DFT results

We ran HSE06 on r2SCAN geometries on a Ga atom (bonded to 4 O; to 5 O without the defect; 2.36 Å from the defect) at an O vacancy (charge +2; the missing O was bonded to 1 In and 2 Ga; nearest metals Ga at 2.4 Å, Ga at 2.6 Å, In at 2.6 Å, In at 3.0 Å and Ga at 3.1 Å) in amorphous In-Ga-O with In:Ga = 1:5 (remark: such values missed their lab check; a learned potential made the glass; includes a lasting rearrangement of the glass) and found that its ⁷¹Ga C_Q is -12.4 MHz.
We ran r²SCAN on a Ga atom (with a share of the trapped electrons; neighbours O at 1.84, 1.94 and 2.02 Å; nearest metal In at 2.79 Å; 4.09 Å from the defect) at an O vacancy holding one H (charge -1; as H on metal; the missing O was bonded to 1 In and 2 Ga; nearest metals Ga at 1.7 Å, In at 2.0 Å, Ga at 3.0 Å, Ga at 3.5 Å and Ga at 3.5 Å) in amorphous In-Ga-O with In:Ga = 1:1 (remark: such values missed their lab check; a learned potential made the glass; it may ionize in a larger cell; metals trap two of the electrons, and in HSE06 such forms are almost never as stable as charge +1; includes a lasting rearrangement of the glass) and found that its ⁷¹Ga C_Q is -22.2 MHz and its electric field gradient asymmetry parameter is 0.87.
When a Ga atom (bonded to 4 O; 3.17 Å from the defect) at an O vacancy with one H 3.1 Å away (charge -1; as H on metal; the missing O was bonded to 2 Ga and 1 Zn; the metals nearest to the vacant site are In at 1.8 Å, Zn at 2.1 Å, Ga at 2.7 Å, In at 3.0 Å and Ga at 3.1 Å) in amorphous multicomponent oxide with In, Ga and Zn cations in a mole ratio of 1:1:2 is calculated with HSE06 on r2SCAN geometries (remark: such values missed their lab check; a learned potential made the glass; it may ionize in a larger cell; metals trap two of the electrons, and in HSE06 such forms are almost never as stable as charge +1), the ⁷¹Ga C_Q is -12.9 MHz.
We ran HSE06 on r2SCAN geometries on a Ga atom (bonded to 4 O; 3.47 Å from the defect) at an O vacancy holding one H (charge +1; as H on metal; the missing O was bonded to 3 Ga; nearest metals Ga at 1.6 Å, Ga at 2.2 Å, Ga at 2.7 Å, Zn at 3.2 Å and Ga at 3.5 Å) in amorphous Ga-Zn-O with Ga:Zn = 2:1 (remark: such values missed their lab check; a learned potential made the glass) and found that its ⁷¹Ga C_Q is 30.7 MHz.
We ran r²SCAN on a Ga atom (bonded to 4 O; 3.07 Å from the defect) at an O vacancy (charge +2; the missing O was bonded to 3 Ga; nearest metals Ga at 2.0 Å, Ga at 2.2 Å, Ga at 2.2 Å, Ga at 3.1 Å and Ga at 3.6 Å) in amorphous Ga-Zn-O with Ga:Zn = 5:1 (remark: such values missed their lab check; a learned potential made the glass) and found that its ⁷¹Ga C_Q is -23.6 MHz and its electric field gradient asymmetry parameter is 0.81.
When a Ga atom (with a share of the trapped electrons; neighbours O at 1.91, 1.92 and 1.96 Å; nearest metal In at 2.80 Å; 1.59 Å from the defect) at an O vacancy with one H 3.3 Å away (charge -1; as H on metal; the missing O was bonded to 2 Ga and 1 Zn; the metals nearest to the vacant site are Ga at 1.6 Å, In at 2.0 Å, Ga at 2.2 Å, Zn at 3.3 Å and In at 3.7 Å) in amorphous multicomponent oxide with In, Ga and Zn cations in a mole ratio of 10:1:1 is calculated with LAK on r2SCAN geometries (remark: such values missed their lab check; a learned potential made the glass; it may ionize in a larger cell; metals trap two of the electrons, and in HSE06 such forms are almost never as stable as charge +1; includes a lasting rearrangement of the glass), the ⁷¹Ga C_Q is -19.6 MHz and the electric field gradient asymmetry parameter is 0.76.
When a Ga atom (bonded to 4 O at 1.81 to 1.88 Å) in amorphous Ga-Zn-O with Ga:Zn = 1:2 (melt-quench model no. 7, without defects) is calculated with r2SCAN with semicore states (remark: such values missed their lab check; a learned potential made the glass), the ⁷¹Ga C_Q is -15.5 MHz.
When a Ga atom (bonded to 5 O; 3.94 Å from the defect) at an O vacancy (charge 0; the missing O was bonded to 1 In, 1 Ga and 2 Zn; nearest metals Zn at 1.7 Å, In at 1.7 Å, Zn at 1.8 Å, Ga at 2.4 Å and Ga at 3.6 Å) in amorphous multicomponent oxide with In, Ga and Zn cations in a mole ratio of 1:4:1 is calculated with LAK on r2SCAN geometries (remark: such values missed their lab check; a learned potential made the glass), the ⁷¹Ga C_Q is 16.2 MHz.
We ran HSE06 on r2SCAN geometries on a Ga atom (bonded to 4 O; 3.29 Å from the defect) at an O vacancy holding two H (charge 0; as two H on metals; the missing O was bonded to 2 Ga and 1 Zn; nearest metals Ga at 1.7 Å, Ga at 2.9 Å, Ga at 3.1 Å, Zn at 3.6 Å and Ga at 3.7 Å) in amorphous Ga-Zn-O with Ga:Zn = 1:1 (remark: such values missed their lab check; a learned potential made the glass; includes a lasting rearrangement of the glass) and found that its ⁷¹Ga C_Q is 13.6 MHz.
When a Ga atom (bonded to 4 O at 1.80 to 1.88 Å) in amorphous multicomponent oxide with In, Ga and Zn cations in a mole ratio of 3:2:1 (melt-quench model no. 8, without defects) is calculated with LAK on r2SCAN geometries (remark: such values missed their lab check; a learned potential made the glass; the sign means little, as η is near 1), the ⁷¹Ga C_Q is -15.5 MHz.
We ran r2SCAN with semicore states on a Ga atom (bonded to 4 O at 1.83 to 1.94 Å) in amorphous In-Ga-O with In:Ga = 2:1 (melt-quench model no. 7, without defects) (remark: such values missed their lab check; a learned potential made the glass) and found that its ⁷¹Ga C_Q is 31.8 MHz.
We ran LAK on r2SCAN geometries on a Ga atom (bonded to 5 O; 3.62 Å from the defect) at interstitial H (charge +1; as a hydroxyl; nearest metals Ga at 2.5 Å, Ga at 2.5 Å, Ga at 2.6 Å, Ga at 2.8 Å and Ga at 2.8 Å) in a-Ga2O3 (remark: such values missed their lab check; a learned potential made the glass) and found that its ⁷¹Ga C_Q is 27.8 MHz.
We ran LAK on r2SCAN geometries on a Ga atom (bonded to 5 O; 2.31 Å from the defect) at interstitial H (charge +1; as a hydroxyl; nearest metals Ga at 2.3 Å, Ga at 2.6 Å, In at 2.6 Å, In at 3.0 Å and Ga at 3.0 Å) in amorphous multicomponent oxide with In, Ga and Zn cations in a mole ratio of 2:3:1 (remark: such values missed their lab check; a learned potential made the glass) and found that its ⁷¹Ga C_Q is 11.7 MHz.
When a Ga atom (bonded to 4 O at 1.80 to 1.90 Å) in amorphous multicomponent oxide with In, Ga and Zn cations in a mole ratio of 2:1:2 (melt-quench model no. 5, without defects) is calculated with LAK on r2SCAN geometries (remark: such values missed their lab check; a learned potential made the glass), the ⁷¹Ga C_Q is -18.5 MHz.
We ran r²SCAN on a Ga atom (bonded to 4 O; 3.55 Å from the defect) at interstitial H (charge +1; as a hydroxyl; nearest metals Ga at 2.4 Å, Ga at 2.4 Å, Ga at 3.0 Å, Ga at 3.1 Å and In at 3.4 Å) in amorphous In-Ga-O with In:Ga = 1:2 (remark: such values missed their lab check; a learned potential made the glass) and found that its ⁷¹Ga C_Q is -14.8 MHz and its electric field gradient asymmetry parameter is 0.88.
When a Ga atom (bonded to 5 O; 2.71 Å from the defect) at interstitial H (charge +1; as a hydroxyl; nearest metals Zn at 2.4 Å, Zn at 2.5 Å, In at 2.5 Å, Ga at 2.7 Å and In at 2.7 Å) in amorphous multicomponent oxide with In, Ga and Zn cations in a mole ratio of 2:1:3 is calculated with HSE06 on r2SCAN geometries (remark: such values missed their lab check; a learned potential made the glass; includes a lasting rearrangement of the glass; the sign means little, as η is near 1), the ⁷¹Ga C_Q is 15.2 MHz.
When a Ga atom (bonded to 4 O; 3.26 Å from the defect) at interstitial H (charge -1; as a hydroxyl; nearest metals Zn at 2.3 Å, Zn at 2.5 Å, Zn at 2.5 Å, Zn at 2.6 Å and Ga at 2.9 Å) in amorphous multicomponent oxide with In, Ga and Zn cations in a mole ratio of 1:1:4 is calculated with LAK on r2SCAN geometries (remark: such values missed their lab check; a learned potential made the glass; it may ionize in a larger cell; metals trap two of the electrons, and in HSE06 such forms are almost never as stable as charge +1; includes a lasting rearrangement of the glass), the ⁷¹Ga C_Q is -20.0 MHz.
We ran LAK on r2SCAN geometries on a Ga atom (bonded to 4 O; 3.17 Å from the defect) at interstitial H (charge -1; as a hydroxyl; nearest metals In at 2.7 Å, In at 2.9 Å, Ga at 3.1 Å, Ga at 3.2 Å and In at 3.2 Å) in amorphous multicomponent oxide with In, Ga and Zn cations in a mole ratio of 1:2:1 (remark: such values missed their lab check; a learned potential made the glass; metals trap two of the electrons, and in HSE06 such forms are almost never as stable as charge +1; includes a lasting rearrangement of the glass) and found that its ⁷¹Ga C_Q is 9.3 MHz.
We ran LAK on r2SCAN geometries on a Ga atom (bonded to 4 O; 3.43 Å from the defect) (the higher in coupling of 2 such) at interstitial H (charge -1; as a hydroxyl; nearest metals Ga at 2.3 Å, Zn at 2.6 Å, Zn at 2.7 Å, Ga at 2.7 Å and Ga at 3.4 Å) in amorphous Ga-Zn-O with Ga:Zn = 1:5 (remark: such values missed their lab check; a learned potential made the glass; metals trap two of the electrons, and in HSE06 such forms are almost never as stable as charge +1) and found that its ⁷¹Ga C_Q is 11.7 MHz.
We ran LAK on r2SCAN geometries on a Ga atom (bonded to 4 O at 1.85 to 1.91 Å) in amorphous multicomponent oxide with In, Ga and Zn cations in a mole ratio of 3:1:1 (melt-quench model no. 8, without defects) (remark: such values missed their lab check; a learned potential made the glass; the sign means little, as η is near 1) and found that its ⁷¹Ga C_Q is -14.6 MHz.